* SbTe5 [P2/m], +2% equibiaxial strain in (001): r2SCAN meta-GGA longest Sb bond length in the first coordination shell 3.154 angstrom, strain along the (001) plane normal -2.764 %
* InAu2Sb [Pm], +1.5% uniaxial strain along [010]: r2SCAN meta-GGA longest Sb bond length in the first coordination shell 2.904 angstrom, strain averaged over the two transverse directions -0.611 %
* BiSbTe5 [Cm], -1% axial strain in the [010] direction: r2SCAN+D3(BJ) longest Sb bond length in the first coordination shell 3.470 angstrom, strain averaged over the two transverse directions 0.303 %
* RbCdSbBr3Cl3 [P1], -0.8% uniaxial strain along [100]: r2SCAN meta-GGA longest Sb bond length in the first coordination shell 2.841 angstrom, strain averaged over the two transverse directions 0.361 %